{"formula": "rutile (titania)", "case": "Os at the Ti position, charge -1, spin 1/2, about C2h symmetry, nucleus: Os with 6 O at 2.00 to 2.06 Å, part of the defect and with the most spin", "xc": "PBEsol on HSE06 geometries", "remark": "transition-metal guests' couplings missed their lab check; much of the isotropic part may be the PAW potential's error; the PAW potential made test molecules' isotropic parts too large; the orbital term is left out, and may be large; the isotropic part lacks core polarization", "isotropic ¹⁸⁹Os hyperfine coupling a [MHz]": -210}
{"formula": "wurtzite GaN", "sg": "P63mc", "case": "Os on Ga's site, charge +2, spin 1/2, about Cs symmetry, nucleus: Os with 4 N at 1.88 to 1.96 Å, part of the defect and with the most spin", "xc": "DD-PBE0 on HSE06 geometries", "remark": "transition-metal guests' couplings missed their lab check; much of the isotropic part may be the PAW potential's error; the PAW potential made test molecules' isotropic parts too large; the orbital term is left out, and may be large; the isotropic part lacks core polarization", "isotropic ¹⁸⁹Os hyperfine coupling a [MHz]": -227}